Simulation summary

1. free-standing (011) slab of polar orthorhombic (Pca21) HfO2 with 8 cation layers, bulk polarization along c, 1×2 supercell, F⁻ bound to the positive termination and F in place of O on the negative one, 3 of each per 74 Å² cell: one-shot HSE06 on r2SCAN+rVV10 orbitals and geometries (remark: not checked against measurements; the bare film is only metastable; it may have no barrier to the lower form; only metastable) ΔIP vs. bare film (bulk VBM reference, mean of both surfaces) 0.98 eV
2. a free-standing (011) film of 8 cation layers cut from polar orthorhombic (Pca21) Hf0.5Zr0.5O2, polar axis c, Hf and Zr in alternate planes, with 3 H2O taken up on each face per 37 Å² cell: one-shot HSE06 on r2SCAN+rVV10 orbitals and geometries (remark: not checked against measurements; the bare film is only metastable; sensitive to the arrangement of H) ΔIP vs. bare film (bulk VBM reference, mean of both surfaces) 0.42 eV